Computed values

formula; symmetry; functional; calculated smallest direct band-gap energy Eg,dir [eV]; calculated Eg^SOC [eV]
YF₃ (yttrium fluoride); P6₃/mmc, no. 194; HSE06; 9.90; 9.76